Simulation summary

We ran DFT (r2SCAN) on HfMo3 [Immm] and found that its density of states at the Fermi level with spin-orbit coupling is 0.58 per eV per atom. We ran DFT (r2SCAN) on ZrPtZn [Pnma] and found that its interband imaginary permittivity ε″ at 0.5 eV is 69, its interband imaginary permittivity ε″ at 0.75 eV is 65, its interband imaginary permittivity ε″ at 1 eV is 47, its interband imaginary permittivity ε″ at 1.25 eV is 35, its interband imaginary permittivity ε″ at 1.5 eV is 27 and its interband imaginary permittivity ε″ at 2 eV is 18. We ran DFT (r2SCAN) on Ni5GaAl4 [P4/mmm] and found that its n(Ni 3d) per atom summed over filled states is 9.0, its DOS-weighted average of E − EF over occupied Ni 3d states is -2.37 eV, its n(Ga 4s) per atom summed over filled states is 1.1, its DOS-weighted average of E − EF over occupied Ga 4s states is -7.91 eV, its n(Ga 4p) per atom summed over filled states is 2.4 and its DOS-weighted average of E − EF over occupied Ga 4p states is -4.76 eV. We ran DFT (r2SCAN) on Ta2Fe5SiB2 [P4/mbm] and found that its n(B 2p) per atom summed over filled states is 2.7 and its DOS-weighted average of E − EF over occupied B 2p states is -4.58 eV.